{"compound": "MoPd3 (11-20) surface", "space_group": "R-3m", "system": "4.1 Å film", "method": "PBEsol", "specific surface energy [J m-2]": 2.2}
{"compound": "Ca3Ag2Zn (101) surface", "space_group": "P4/mmm", "system": "10.3 Å film", "method": "LDA", "remark": "doubtful: it includes the strain energy of another functional's geometry", "specific surface energy [J m-2]": 1.2}
{"compound": "FrK2H3 (11-20) surface", "space_group": "P-3m1", "system": "8.3 Å film", "method": "HSE03", "remark": "doubtful: it includes the strain energy of another functional's geometry", "specific surface energy [J m-2]": 0.2}
{"compound": "CoSn2 (100) surface", "space_group": "I4/mcm", "system": "6.3 Å film", "method": "LDA", "specific surface energy [J m-2]": 0.9}